First-principles data

Crystal & Space group & System & Method & Result & measured \\
\hline
Y6Pd2LiZn3 & I4mm & - & DFT (r2SCAN) & density 5.840 g/cm³; mean distance to the nearest neighbour 3.030 Å; lattice constant a 5.035 Å; lattice constant c 21.30 Å; mean distance from the Zn site to its first shell of neighbours 3.248 Å & - \\
Sn$_2$Ti$_5$Zr & I4/mmm, No. 139 & - & DFT (r2SCAN) & density 6.319 g/cm³; mean distance to the nearest neighbour 2.956 Å; lattice constant a 6.047 Å; lattice constant c 8.164 Å; mean distance from Ti to its 12 nearest neighbours 2.978 Å; mean distance from Zr to its 12 nearest neighbours 2.978 Å & - \\
ScHfAl & P4/nmm & - & DFT (r2SCAN) & density 6.295 g/cm³; mean distance to the nearest neighbour 2.941 Å; lattice constant a 4.164 Å; lattice constant c 7.621 Å; mean distance from the Al site to its 9 nearest neighbours 2.960 Å & - \\
SnCuAgTi & F-43m, No. 216 & - & DFT (r2SCAN) & density 8.352 g/cm³; mean distance to the nearest neighbour 2.795 Å; lattice constant a 6.454 Å; mean distance from the Ag site to its 8 nearest neighbours 2.795 Å & - \\
BiCdSbF$_8$ & Cm, No. 8 & - & r2SCAN+D3(BJ) & density 5.876 g/cm³; mean distance to the nearest neighbour 2.112 Å; lattice constant b 7.284 Å; β of the conventional cell 109.1 °; mean distance from the Cd site to its 6 nearest neighbours 2.225 Å & - \\
cubic Ti$_2$MgO$_4$ & - & (110) plane strained biaxially by +3% & DFT (r2SCAN) & density 3.932 g/cm³; mean distance to the nearest neighbour 2.003 Å; shortest distance from O to its first shell of neighbours 1.976 Å; longest distance from O to its first shell of neighbours 2.077 Å; strain normal to the (110) plane -3.017 % & unstrained Ti2MgO4 (spinel, Fd-3m): density 4.05 g/cm³ (pycnometry) \\
Sn$_2$S$_2$SeTe & P3m1, No. 156 & - & r2SCAN+rVV10 & density 5.387 g/cm³; mean distance to the nearest neighbour 2.692 Å; lattice constant a 3.806 Å; lattice constant c 12.48 Å; mean distance from the Sn site to its 6 nearest neighbours 2.708 Å & - \\
Ga$_2$Ge$_2$O$_7$ & Fd-3m, No. 227 & - & hybrid DFT (HSE06) & density 6.306 g/cm³; mean distance to the nearest neighbour 1.901 Å; lattice constant a 9.419 Å; mean distance from Ga to its 2 nearest neighbours 2.039 Å & - \\